Formula  Symmetry  System  Theory  Remark  Result
aluminum antimonide  F-43m  Ga_Al at the Sb core of the 90° Shockley partial dislocation, Burgers vector 1/6⟨112⟩, line along ⟨110⟩, glide plane (111), core structure: glide set, with the double-period reconstruction, one defect per 17.5 Å of line  dielectric-dependent r2SCAN hybrid on r2SCAN geometries  the same calculation in r2SCAN missed its lab check in Si  binding energy to the dislocation in charge state 0 (positive = attractive) 0.04 eV
ZrSiO4  I41/amd  N on O's site next to a vacancy of O, charge 0, spin 1/2, about Cs symmetry, nucleus: Si with 4 O at 1.63 to 1.65 Å, 5.54 Å from the atom with the most spin  DD-PBE0 on HSE06 geometries  this charge is never the stable one; the isotropic part lacks core polarization  isotropic ²⁹Si hyperfine parameter A_iso -11.2 MHz; ²⁹Si anisotropic hyperfine parameter b (with A∥ = a + 2b) -0.48 MHz
α-cristobalite SiO₂(101) surface with 4.9 single silanol groups per nm²  -  band of the symmetric C-H stretch of CH3 bonded to Si (2 modes per cell) at the reacting site after the step O-H* + SiMe3(OEt) → O-SiMe2(OEt)* + CH4, 1.6 nm² supercell  GGA-PBEsol  such values missed their lab check in r2SCAN+rVV10; the product may have lower forms  mean harmonic wavenumber weighted by IR intensity 2952 cm^-1
amorphous HfO₂ with a surface fluorine density of 6.7 nm⁻²  -  surface Hf atom (bonded to 3 O and 4 F, and to N of the adsorbate; 2.6 Å below the adsorbate-free surface's top heavy atom) beside intact adsorbed Hf(NMe2)4, coverage 0.84 × 10¹⁴ cm⁻²  HSE06 ΔSCF on r2SCAN+rVV10 geometries  its lab check passed, but had no case like this; one small patch, and a learned potential made the glass; the surface is metastable, as it has a lower form; less sure for a transition metal in a compound  Hf 4f7/2 relative binding energy (substrate line set to zero) 0.67 eV
elementary step SiClF₃* → SiClF₂* + F* on the Si-terminated (210) surface of HfSi (cell with b < c < a)  -  -  optB88-vdW//rev-vdW-DF2  not checked against measurements  ΔEr (each adsorbed species calculated separately) -1.40 eV
yttrium-doped GaAs (F-43m) with a dopant concentration of 6.9×10²⁰ atoms/cm³ (3.12% of the gallium replaced)  -  neutral dopants in a periodic supercell, undoped r2SCAN lattice parameters, without SOC  TASK on r2SCAN geometries  not checked against measurements  number of free charge carriers in the host bands per impurity atom 0.00
Zn2SnO4 (P4122) with Mo on 6.25% of the Zn sites (1.5×10²¹ cm⁻³)  -  periodic array of neutral dopants, site beside 6 O, at the undoped r2SCAN lattice, no spin-orbit coupling  LAK on r2SCAN geometries  not checked against measurements  Mo d-band center (minority spin, in the conduction band) relative to the valence band maximum 5.02 eV; lower edge of the minority-spin Mo d resonance in the conduction band relative to the valence band maximum 4.51 eV; top of the minority-spin-channel Mo d band inside the conduction band, referenced to the VBM 5.36 eV; electron occupancy of the spin-down (minority) Mo d level in the conduction band 0.0 %; Mo site projection of the spin-minority Mo d-derived conduction-band state 66 %
amorphous In-Zn mixed oxide with a molar In-to-Zn ratio of 2:1  -  In atom (neighbours O at 2.06, 2.07, 2.18 and 2.23 Å; H at 1.83 Å; nearest metal Zn at 3.22 Å; 1.83 Å from the defect) at an O vacancy holding one H (charge -1; as H on metal; the missing O was bonded to 3 In; nearest metals In at 1.8 Å, In at 2.0 Å, In at 3.0 Å, In at 3.5 Å and Zn at 3.5 Å)  r²SCAN  such values missed their lab check, which had only other elements; a learned potential made the glass; it may ionize in a larger cell; metals trap two of the electrons, and in HSE06 such forms are almost never as stable as charge +1; includes a lasting rearrangement of the glass  indium-115 quadrupolar coupling C_Q -170 MHz; quadrupole asymmetry parameter η 0.37
abstraction reaction SiCl(CH₃)₃ + CF₃ → SiCl(CH₂)(CH₃)₂ + CHF₃ in the gas phase  -  -  ωB97X-D3(BJ)  -  C–H internuclear separation for the new bond in the second-listed product 1.10 angstrom; C-H Mayer BO (bond formed, product 2) 0.99; Hirshfeld charge of the carbon atom in the second product 0.21 e
SiC  F-43m  N on Si's site at the C core of the 30° Shockley partial, Burgers vector 1/6⟨112⟩, line along ⟨110⟩, glide plane (111), core structure: glide set, with its core atoms paired along the line, one defect per 12.3 Å of line  HSE06 on r2SCAN geometries  not checked against measurements  stable q (core site, EF − EV = Eg/2) 0.00 e; thermodynamically stable defect charge state in bulk, midgap Fermi level 1 e; ε(+1/0) − E_VBM,bulk at the core 0.84 eV; ε(0/-1) − E_VBM,bulk at the core 2.06 eV; charge transition level ε(+1/0) in the bulk, relative to the VBM 1.86 eV; charge transition level ε(0/-1) in the bulk, relative to the VBM 2.19 eV
polar orthorhombic (Pca21) HfO₂ with La on 6.25% of the cation sites and P on 6.25% of the cation sites  -  fully relaxed, one Hf₂₈La₂P₂O₆₄ SQS, lowest unconstrained polarization switching pathway found for 32 f.u.  HSE06 on r2SCAN+rVV10 geometries  not checked against measurements; the polar phase is strongly distorted  polarization reversal barrier 26.5 meV per formula unit
Ga dangling bond with three N back-bonds and added OH near the Si₃N₄ interface on the polar faces of GaN  -  0.6 Å from the Si₃N₄/Ga-face GaN(0001) interface (interface 1), on the GaN side  HISS  one site in one model; the defect moves or rebonds away from this site; the site was built around H, so may be tight; a lower structure may be missing; the passivant also bonds to other atoms; its depth differs with its charge; not checked against measurements  OH dissociation energy to the free OH radical, Fermi level at the conduction-band edge of GaN 4.14 eV
tetragonal germanium oxide  -  complex formed by Ge-site Zr and a Ge vacancy, lowest-energy state along the hop path  HSE06  a rival form or path lies close; not checked against measurements  relaxation volume of the defect with charge -4, electron chemical potential at the VBM 22.2 Å^3; relaxation volume in charge state -4 with the Fermi level at the conduction band minimum -11.7 Å^3
amorphous In-Ga-Zn oxide (In:Ga:Zn = 3:1:2)  -  O atom (bonded to 1 In, 1 Ga and 2 Zn; 2.72 Å from the defect) at an O vacancy holding one H (charge -1; as H on metal; the missing O was bonded to 3 In and 1 Ga; nearest metals In at 2.0 Å, Ga at 2.1 Å, In at 2.2 Å, In at 2.2 Å and Zn at 3.3 Å)  r²SCAN  such values missed their lab check; a learned potential made the glass; it may ionize in a larger cell; metals trap two of the electrons, and in HSE06 such forms are almost never as stable as charge +1; the sign means little, as η is near 1  ¹⁷O quadrupolar coupling constant C_Q 2.44 MHz; quadrupole asymmetry parameter η 0.98
H₂ adsorbed on (321)-oriented molybdenum after prior adsorption of 2.4 C₅H₅ groups per nm²  -  1.67 nm² surface supercell  rev-vdW-DF2  the layer has a lower arrangement that the search missed  d(H_ads–Mo_surf), shortest 1.89 angstrom; r(H–H) within the adsorbate 0.90 angstrom
exchange reaction SiHCl(CH₂CH₃)₂(g) + Zn(C₂H₅)₂(g) → SiH(CH₂CH₃)₃(g) + Zn(C₂H₅)Cl(g)  -  -  CCSD(T)//ωB97X-D3(BJ)  not checked against measurements  298 K reaction enthalpy -57.0 kJ/mol
reaction Ni(CH3N(CH3)CH2C(CH3)O)(dmap)* → Ni(dmap)* + CH3N(CH3)CH2C(CH3)O* on Ni-terminated δ-Ni2Si(100) (axes b < a < c)  -  dmap: 1-dimethylamino-2-propoxide  harmonic transition-state theory on optB88-vdW//rev-vdW-DF2  the same calculation in rev-vdW-DF2 missed its lab check on barriers  log10 k_fwd (s⁻¹) at 200 °C 9.7; log10 k_fwd (s⁻¹) at 300 °C 10.4; log10 k_fwd (s⁻¹) at 400 °C 10.9; log10 kb (s⁻¹ per site, unit coverages) at 300 °C 4.3
hydroxylated α-Al2O3(0001), with 15.3 bridging OH per nm²  -  band of the antisymmetric Hf-O stretch of O bonded to two Al and Hf (mixed with the bend of OH bonded to two Al; skeletal bend at Al bonded to six O; the lower in wavenumber of 2 such; one mode per cell) at the reacting site after the step O-H* + (O)2HfCl2* → (O)3HfCl* + HCl (earlier: HfCl4 binds at O-H and loses Cl as HCl, then the grafted group loses Cl as HCl to another O-H), 1.4 nm² cell  r2SCAN+rVV10  such values missed their lab check in r2SCAN+rVV10; the product may have lower forms; less sure, as it couples to atoms that were held  harmonic wavenumber 759 cm^-1
CH₃CH₂CH₂C* dissociation to CH₃CH₂CHC* + H* at the (100) surface of iridium  -  -  rev-vdW-DF2  this method missed its lab check  forward barrier Ea,fwd, referenced to the adsorbed reactant 0.64 eV
acid attack by aqueous H₃O⁺ on the silicon nitride model cluster Si(NH₂)₂(OH)-NHSiH₃ with hydrolysis of its Si–N bond  -  1 M etchant, 4 more waters treated explicitly, associative channel  ωB97M-V/SMD//B3LYP-D4  this method missed its lab check  Gibbs free energy change from the separated reactants to the fourth intermediate (an adduct) at 25 °C -33.0 kJ/mol; G_rel of the fifth TS (3 H transfers) at 25 °C, referenced to the free reactants -4.0 kJ/mol; Gibbs free energy of the fifth intermediate (adduct) relative to the separated reactants at 25 °C -75.1 kJ/mol; Gibbs free energy of TS6 (Si-N bond cleavage) relative to the separated reactants at 25 °C -52.6 kJ/mol; G(product complex) − G(separated reactants) at 25 °C -111.1 kJ/mol
gas-phase protolysis Ni(CH2CHCH2)Cp + PH3 → Ni(CH2CHCH2)(PH2) + CpH  -  -  ωB97X-D3(BJ)  -  entropy of reaction at 298 K and 1 bar 40.4 J/(mol K); change in zero-point energy on reaction 4.1 kJ/mol
bare Pt(111)  -  ordered monolayer of the sulfonic acid C4H10O3S (R-SO3H → RSO3* + ½ H2, R = butyl), 4.28 molecules per nm², 2 per cell  rev-vdW-DF2  this kind of calculation missed its lab check; such tilts were far too large; includes a rearrangement of the surface  mean chain tilt from the substrate normal 42 °
amorphous Al3O3N  -  one Kr atom, at one cell's lowest site, centred 2.1 Å from the nearest atom of the undisturbed glass, closest contact Kr to Al 2.51 Å  PBE0-D3(BJ) on r2SCAN+rVV10 geometries  not checked against measurements; a learned potential made the glass; bonds of the glass change  solution energy (relative to the free gas, negative if bound) 3.09 eV
GaP  F-43m  interstitial Li at the Ga core of the perfect 60° dislocation, Burgers vector 1/2⟨110⟩, line along ⟨110⟩, glide plane (111), core structure: glide set, with a 5/7 ring and a single period, one defect per 15.4 Å of line  HSE06 on r2SCAN geometries  not checked against measurements  stable q (core site, EF − EV = Eg/2) -1 e; thermodynamically stable defect charge state in bulk, midgap Fermi level 1 e